Calculated properties

- Nb4C3 (R3m), (11-20) surface, 4.7 Å film: PBEsol density of states within about 0.2 eV of the Fermi energy 0.666 states/eV per atom
- GaIn₂AlTe₃Se (Immm, orthorhombic): LAK density of states within about 0.4 eV of the Fermi energy 0.353 states/eV per atom
- RbCsI₂ (R3̄m, rhombohedral): PBE volume per atom 56.3 Å3/atom
- SiGe (Cm), neutral Si vacancy (site 5 of 5), 30-atom cell, Si-rich: PBE (remark: doubtful: it includes the strain energy of another functional's geometry) ΔEf 2.34 eV
- GeSi₃(100) surface (Pmn2₁, orthorhombic), 11.6 Å film, hydrogen-capped: PBE electron affinity 3.60 eV
- Al₂CoPtRu₂(110) surface (P4mm, tetragonal), 4.1 Å film: PBE specific surface energy 1.88 J/m^2
- Mo3B (Cmcm), C substituting for B, 1 in 6: r2SCAN density of states within about 0.4 eV of the Fermi energy 0.603 states/eV per atom
- Sc2Ni2Sn (P4/mbm), (100) surface, 7.1 Å film: PBE density of states within about 0.2 eV of the Fermi energy 0.730 states/eV per atom